Si: silicon with 1 As and 2 Ga added, and 1 Si removed, structure e46c00 by PBEsol -> energy change from the start -0.51 eV
half-Heusler VCoSb by r²SCAN -> density ρ 7.84 g/cm3, energy above the lowest-energy combination of other phases 53 meV per atom, E_coh 4.16 eV per atom, density of states at the Fermi level 0.96 per eV per atom
Sr2MnFeO6 (strontium manganese iron oxide) [P4/mmm] by r2SCAN+U -> volume 11.3 Å3/atom
HfGeO4 [I41/a] by HSE06 -> calculated direct band gap 6.36 eV
Ba2CaH6 (barium calcium hydride) [I4/mmm] by r²SCAN -> density ρ 3.52 g/cm3, energy above the lowest-energy combination of other phases 65 meV per atom, E_coh 2.82 eV per atom
Ni2ZrAl [Fm-3m] by r²SCAN -> formation enthalpy -0.61 eV per atom
Mg-Ir compound Mg2Ir [Pnma] by r²SCAN -> volume 16.3 Å3/atom
ThPd2GeSi [I4mm], (101) surface plane by r2SCAN+rVV10 -> γ_surf 1.86 J/m²
Si6P2S [Pmma] by r²SCAN -> formation enthalpy -0.14 eV per atom
Co-Ga-Sn compound Co2GaSn2 [P-3m1], treated as non-magnetic by r²SCAN -> density ρ 8.87 g/cm3, E_coh 3.73 eV per atom, density of states at the Fermi level 0.36 per eV per atom
cesium calcium phosphate [P63] by r²SCAN -> calculated direct band gap 4.93 eV
C15b ZrNi5 by r²SCAN -> density ρ 8.70 g/cm3, energy above the lowest-energy combination of other phases 0 meV per atom, E_coh 5.13 eV per atom, density of states at the Fermi level 0.68 per eV per atom